First-principles data

C$_{20}$H$_{10}$N$_{2}$ [P$\bar{1}$] | rVV10 | electron band mass 3.04 m0
CuPd$_{6}$Pt [P4/mmm] | PET-OMat-S (machine-learned potential) | lowest zone-centre optic mode frequency (negative when imaginary) 90.96 cm^-1
BaPb3S4 [Cmmm] | optB88-vdW (remark: doubtful: it includes the strain energy of another functional's geometry) | E$_{form}$ -1.1 eV/atom
Hf2Sn3Te10 [P-3m1], -2% biaxial strain in the (0001) plane | rev-vdW-DF2 | volume 31 Å^3/atom
Ga$_{2}$Pd$_{5}$Mg [I4/mmm] | GGA-PBEsol | lowest zone-centre optic mode frequency (negative when imaginary) 102.4 cm^-1
Ti5Ru3 [P4/mmm], +1.6% biaxial strain in the (100) plane | optB88-vdW | calculated band gap 0.0 eV
Ga$_{4}$BPAs$_{4}$ [Imm2], (100) in-plane biaxial strain of +1% | HSE | lattice parameter a 3.802 Å | b-axis lattice constant 3.875 Å | cell length c 27.98 Å | calculated density 4.998 g/cm^3 | average distance from each atom to its closest neighbor 2.351 Å | shortest center-to-vertex distance in the Ga coordination polyhedron 2.383 Å
AlNi$_{4}$Zr$_{5}$ [P4/m], -1.6% [110] uniaxial strain | GGA-PBEsol | calculated band gap 0.0 eV